Simulation summary

GGA-PBE gives Nb1 O10 Ta3 (Pm) a calculated band gap of 2.01 eV. DFT-LDA predicts that cubic PbHfO<sub>3</sub> (Pm-3m) (initial space group: Pm-3m) has an energy of formation of -2.92 eV/atom. GGA-PBEsol predicts that F6 K1 Rb1 Rh1 (F-43m) has a density of states within about 0.2 eV of the Fermi level of 0.801 states/eV per atom, a spin polarisation near the Fermi level of -99.38 % and a largest spin moment on one atom of 0.684 μB. RPBE predicts that Mg3Cd (Pm-3m) has a density of states within about 0.2 eV of the Fermi level of 0.416 states/eV per atom and a mean Fermi velocity of 10.51 10⁵ m/s. GGA-PBEsol predicts that zinc-blende ZnS (F-43m) (-2% uniaxial strain along [111]) has a lowest optical phonon at the zone centre (negative if imaginary) of 283.5 cm⁻¹. r²SCAN gives Ge1 Si5 W3 (Fmm2) (at 16 gigapascals) a volume of 12.9 Å³/atom. DFT-LDA predicts that Li6O2ClBr (P4/mmm) has an elastic constant C33 of 109.6 GPa, an elastic constant C44 of 50.56 GPa, a Poisson's ratio (Hill average) of 0.206, a longitudinal speed of sound in a polycrystal of 6.542 km/s, a transverse speed of sound in a polycrystal of 3.981 km/s and an elastic Debye temperature of 586.1 K. GGA-PBEsol predicts that N3 W2 Zr1 (P-3m1) (with the lattice vectors of ZrNb<sub>2</sub>N<sub>3</sub>) has a calculated band gap of 0.00 eV. GGA-PBEsol gives Hf1 O8 Ti3 (P-4m2) (+0.5% biaxial strain parallel to (100)) a volume of 12.0 Å³/atom. r²SCAN predicts that Ge1 O8 Si2 Zr1 (C2/m) (+0.8% biaxial strain parallel to (001)) has a lattice constant a of 8.842 Å, a lattice constant b of 5.853 Å, a lattice constant c of 4.391 Å, a density of 5.090 g/cm³, a mean distance to the nearest neighbour of 1.828 Å and a shortest distance from Ge to its first shell of neighbours of 1.879 Å. GGA-PBEsol predicts that Ge2 Pb1 Sn1 (P-4m2) has a volume of 29.9 Å³/atom. r2SCAN+D3(BJ) predicts that Hg2 Mg4 Se3 Te3 (P3m1) (remark: doubtful: the gap is so narrow that the bands may be crossed or inverted) has a calculated smallest direct gap of 0.034 eV. r²SCAN gives Cs1 Sb2 Se4 (P-1) (+2% biaxial strain parallel to (001)) a calculated smallest direct gap of 1.523 eV. rSCAN gives SiGeP2O (P21) a mean electron mass of 0.43 m_e. GGA-PBEsol predicts that Cu2CdSnO4 (C2/m) (+1% biaxial strain in the (001) plane) has a volume of 14.0 Å³/atom. GGA-PBE gives Co2 Li1 O4 (P2/m) ([010] axis strained uniaxially by +1.5%) a calculated band gap of 0.00 eV. GGA-PBEsol gives Fe1 Li2 Ni1 O4 (I-4m2) (-1.6% biaxial strain parallel to (110)) a net moment of 0.41 μB/atom. MACE-MPA-0 (machine-learned potential) predicts that AgCd2AlS4 (Pmn21) (+1% biaxial strain in the (001) plane) has a volume of 24.4 Å³/atom. r²SCAN gives Ba3 In2 O3 Te3 (Imm2) a volume of 29.4 Å³/atom. GGA-PBE gives O6 Pb1 Sr1 Zr2 (Pmm2) (+1.6% biaxial strain parallel to (010)) an energy relative to the unstrained cell of 4.644 meV/atom and a mean in-plane stress, positive in tension of 3.129 GPa. GGA-PBEsol predicts that Pb2 S1 Se1 (P4/nmm) (+0.75% biaxial strain parallel to (001)) (remark: doubtful: the gap is so narrow that the bands may be inverted) has a mean electron mass of 0.11 m_e. GGA-PBEsol predicts that a freestanding sheet of Al2 S1 Se1 has an ionization energy of 6.06 eV. EAM (force field) gives Co6 Mo1 W1 (P-6m2) (remark: without LO-TO splitting) a top optical phonon of 293 cm-1. GGA-PBEsol gives Ag1 Cu3 O2 (R-3m) a lowest optical phonon at the zone centre (negative if imaginary) of 79.86 cm⁻¹.